When trigonal Hf3HgB4Bi (P3m1) is calculated with DFT (PBEsol), the bulk modulus is 115 GPa. We ran r2SCAN+rVV10 on tetragonal CsCdAs (P4/nmm) and found that its energy of formation is -0.57 eV per atom. We ran r2SCAN meta-GGA on orthorhombic Sr3Ca3RhPd2 (Pnma) and found that its density is 4.44 g/cm³, its energy above competing phases is 18 meV/atom, its cohesive energy is 3.23 eV/atom and its states at Fermi level is 0.37 per eV per atom. When AlVO4 (Cmcm) is calculated with r2SCAN+rVV10, the shear modulus is 77 GPa and the Young's modulus is 190 GPa. When tetragonal LiInTe2 (lithium indium telluride) (P-4m2) is calculated with r2SCAN+rVV10, the calculated band gap is 1.30 eV. Measurements on LiInTe2 (tetragonal, I-42d) find a band gap of 1.5 eV (direct). We ran HSE06 hybrid DFT on LiGaZrSn2Ta2O13 (C2221) and found that its energy of formation is -2.46 eV per atom. When monoclinic CsInTe2 (C2/c) is calculated with r2SCAN+rVV10, the net moment is 0.00 μB per atom. We ran r2SCAN+U on monoclinic CsTiCl3 (cesium titanium trichloride) (C2/m) and found that its magnetisation is 0.00 T and its lead of parallel spins over the best other order is -46 meV per magnetic atom. When orthorhombic Sc2GeO5 (Cmcm) is calculated with HSE06 hybrid DFT, the calculated band gap is 5.15 eV. We ran r2SCAN+U on monoclinic KNi3SbO6 (C2/m) and found that its mean surface energy of the equilibrium shape is 0.76 J/m², its share of the equilibrium shape on its main form of face is 37 %, its flatness of the equilibrium shape is 1.58, its elongation of the equilibrium shape is 1.26, its sphericity of the equilibrium shape is 0.85 and its formation energy of a 5 nm particle is -1.403 eV per atom. When tetragonal Sc3W2Si4 (P41212) is calculated with r2SCAN meta-GGA, the density is 6.99 g/cm³, the energy above competing phases is 16 meV/atom, the cohesive energy is 5.86 eV/atom and the states at Fermi level is 0.55 per eV per atom. When triclinic Lu17Al15O48 (P-1) is calculated with r2SCAN meta-GGA, the energy of formation is -3.60 eV per atom. When monoclinic Ag7Hg(AsO4)(SO4)Te2 (P21) is calculated with r2SCAN meta-GGA, the density is 7.10 g/cm³, the energy above competing phases is 33 meV/atom and the cohesive energy is 3.38 eV/atom. When monoclinic CoTe3 (P21/c) is calculated with r2SCAN+rVV10, the energy of formation is -0.10 eV per atom. When trigonal CdAs2O6 (cadmium metaarsenate) (P-31m) is calculated with HSE06 hybrid DFT, the calculated band gap is 4.25 eV. We ran r2SCAN meta-GGA on orthorhombic Zr12Sn2WTcO32 (Fmm2) and found that its volume is 11.2 Å³ per atom. We ran r2SCAN+rVV10 on a (001) slab of monoclinic InTh5Te4 (P2/m) and found that its work function is 2.63 eV. We ran r2SCAN meta-GGA on rhombohedral Pd3Te2Se6 (R-3) and found that its bulk modulus is 59 GPa. We ran r2SCAN meta-GGA on a (100) slab of triclinic Mg7PtV16O48 (P-1) (remark: may be polar) and found that its surface energy is 0.94 J/m². We ran r2SCAN meta-GGA on rhombohedral Cu6MnSb6SiF42 (R-3) and found that its volume is 14.1 Å³ per atom. When rhombohedral Th2GeAs (R-3m) is calculated with r2SCAN meta-GGA, the shear modulus is 54 GPa and the Young's modulus is 138 GPa. When NdZnAsO (R-3m) is calculated with r2SCAN meta-GGA, the density is 6.65 g/cm³ and the energy above competing phases is 10 meV/atom. We ran r2SCAN meta-GGA on orthorhombic Zr5CSb3 (Pnma) and found that its shear modulus is 40 GPa and its Young's modulus is 105 GPa. We ran r2SCAN meta-GGA on a (0001) slab of rhombohedral HfAl8C7 (R-3m) and found that its surface energy is 1.20 J/m². We ran r2SCAN+rVV10 on a (111) slab of monoclinic La3IrC4 (C2/m) and found that its surface energy is 1.05 J/m². We ran r2SCAN meta-GGA on the (0001) surface of Mo2PtN (P63/mmc) and found that its surface energy is 2.28 J/m². We ran r2SCAN meta-GGA on monoclinic Rb2Hf2O5 (C2/m) and found that its volume is 19.1 Å³ per atom. When monoclinic Pd2GeSb (P21/m) is calculated with r2SCAN meta-GGA, the bulk modulus is 113 GPa. We ran r2SCAN meta-GGA on triclinic Y9Hf10N20 (P-1) and found that its density is 9.31 g/cm³, its energy above competing phases is 13 meV/atom, its cohesive energy is 7.00 eV/atom and its states at Fermi level is 0.18 per eV per atom. When CaSn2Cl6 (P42/mnm) is calculated with HSE06 hybrid DFT, the calculated band gap is 3.65 eV. We ran r2SCAN meta-GGA on the (001) surface of Zr5CuCd4 (P4/n) (slab: large) and found that its adsorption energy of H by r2SCAN is -0.28 eV, its adsorption energy of OH by r2SCAN is -0.39 eV and its adsorption energy of H less that of OH by r2SCAN is 0.11 eV. We ran r2SCAN meta-GGA on a (100) slab of monoclinic Sr2Ru3O8 (C2/m) and found that its surface energy is 0.90 J/m².